{"formula": "tetragonal ScZr4Os5", "sg": "P4/m", "xc": "the Boltzmann equation for a metal (r2SCAN, scaled by Ziman's formula, with PBEsol's spin-orbit correction)", "phonon-limited resistivity at 77 K by Ziman's formula in r2SCAN, with any correction for spin-orbit coupling [μΩ cm]": 0.53}
{"formula": "orthorhombic CsTi4Ge2Si2Te4", "sg": "C222", "xc": "the Boltzmann equation for a metal (r2SCAN, scaled by Ziman's formula, with PBEsol's spin-orbit correction)", "phonon-limited resistivity at 77 K by Ziman's formula in r2SCAN, with any correction for spin-orbit coupling [μΩ cm]": 3.12}
{"formula": "trigonal ScHf3B2BiS", "sg": "P3m1", "case": "spin-orbit: if heavy", "xc": "the Boltzmann equation for a metal (r2SCAN, scaled by Ziman's formula, with PBEsol's spin-orbit correction)", "phonon-limited resistivity at 77 K by Ziman's formula in r2SCAN, with any correction for spin-orbit coupling [μΩ cm]": 6.20}
{"formula": "trigonal TaVC", "sg": "P3m1", "case": "spin-orbit: if heavy", "xc": "the Boltzmann equation for a metal (r2SCAN, scaled by Ziman's formula, with PBEsol's spin-orbit correction)", "phonon-limited resistivity at 77 K by Ziman's formula in r2SCAN, with any correction for spin-orbit coupling [μΩ cm]": 2.80}
{"formula": "cubic PtCu6Au", "sg": "Fm-3m", "case": "spin-orbit: if heavy", "xc": "the Boltzmann equation for a metal (r2SCAN, scaled by Ziman's formula, with PBEsol's spin-orbit correction)", "phonon-limited resistivity at 77 K by Ziman's formula in r2SCAN, with any correction for spin-orbit coupling [μΩ cm]": 0.52}
{"formula": "Mg8GeSb", "sg": "Pmmm", "case": "spin-orbit: if heavy", "xc": "the Boltzmann equation for a metal (r2SCAN, scaled by Ziman's formula, with PBEsol's spin-orbit correction)", "phonon-limited resistivity at 77 K by Ziman's formula in r2SCAN, with any correction for spin-orbit coupling [μΩ cm]": 1.86}
{"formula": "hafnium lead carbide MAX phase", "case": "spin-orbit: if heavy", "xc": "the Boltzmann equation for a metal (r2SCAN, scaled by Ziman's formula, with PBEsol's spin-orbit correction)", "phonon-limited resistivity at 77 K by Ziman's formula in r2SCAN, with any correction for spin-orbit coupling [μΩ cm]": 3.52}
{"formula": "trigonal K2Ba6Pt3", "sg": "P-3m1", "case": "spin-orbit: if heavy", "xc": "the Boltzmann equation for a metal (r2SCAN, scaled by Ziman's formula, with PBEsol's spin-orbit correction)", "phonon-limited resistivity at 77 K by Ziman's formula in r2SCAN, with any correction for spin-orbit coupling [μΩ cm]": 6.17}
{"formula": "titanium tin carbide MAX phase", "sg": "P63/mmc", "case": "spin-orbit: if heavy", "xc": "the Boltzmann equation for a metal (r2SCAN, scaled by Ziman's formula, with PBEsol's spin-orbit correction)", "phonon-limited resistivity at 77 K by Ziman's formula in r2SCAN, with any correction for spin-orbit coupling [μΩ cm]": 1.43}
{"formula": "orthorhombic tungsten phosphide", "xc": "the Boltzmann equation for a metal (r2SCAN, scaled by Ziman's formula, with PBEsol's spin-orbit correction)", "phonon-limited resistivity at 77 K by Ziman's formula in r2SCAN, with any correction for spin-orbit coupling [μΩ cm]": 6.25}
{"formula": "orthorhombic tantalum monoboride", "sg": "Pnma", "case": "spin-orbit: if heavy", "xc": "the Boltzmann equation for a metal (r2SCAN, scaled by Ziman's formula, with PBEsol's spin-orbit correction)", "phonon-limited resistivity at 77 K by Ziman's formula in r2SCAN, with any correction for spin-orbit coupling [μΩ cm]": 1.30}
{"formula": "tetragonal Ta3WOs", "sg": "I4mm", "case": "spin-orbit: if heavy", "xc": "the Boltzmann equation for a metal (r2SCAN, scaled by Ziman's formula, with PBEsol's spin-orbit correction)", "phonon-limited resistivity at 77 K by Ziman's formula in r2SCAN, with any correction for spin-orbit coupling [μΩ cm]": 1.09}
{"formula": "monoclinic La4Ir2Sn3Ge2", "sg": "C2/m", "xc": "the Boltzmann equation for a metal (r2SCAN, scaled by Ziman's formula, with PBEsol's spin-orbit correction)", "phonon-limited resistivity at 77 K by Ziman's formula in r2SCAN, with any correction for spin-orbit coupling [μΩ cm]": 49.58}